First-principles data

| Crystal | Case | Theory | Remark | Shortest Ir–Ir bond length [Å] | Longest Ir–Ir bond length [Å] | Surface–adsorbate Ir–O bond length [Å] |
|---|---|---|---|---|---|---|
| clean (111) surface of iridium | surface Ir atom (bonded to 9 Ir, and to 2 O of the adsorbate; 0.1 Å above the adsorbate-free surface's top heavy atom) beside the adsorbed product of the step O2 → O* + O* (O2 dissociates at its O-O bond), coverage 0.98 per nm² | r2SCAN+rVV10 | the product may have lower forms | 2.71 | 2.84 | 2.06 |